First-principles data

Calculations on WSe2(0001) on top of BaSiF6(11-20) with r2SCAN+rVV10 with HSE06 band edges yield a valence band offset of WSe2 with respect to BaSiF6 of 5.37 eV and a conduction band offset of WSe2 with respect to BaSiF6 of -3.53 eV.
Calculations on a film of Ta(110) on BaAu2O4(110), coincidence cell 3 with r2SCAN+rVV10 yield a shortest interfacial contact distance of 1.96 Å and an interface dipole Δ of 0.0935 eV.